Simulation summary

compound & symmetry & case & theory & result \\
\hline
Sn$_4$S$_5$Se$_3$ & Cm, no. 8 & uniaxial strain ∥ [010]: -1.2% & DFT (PBEsol) & atomic volume 24.1 Å³/atom \\
LaLuO$_3$ & P2$_1$/m, no. 11 & - & DFT (PBEsol) & ΔH$_f$ -3.53 eV atom⁻¹ \\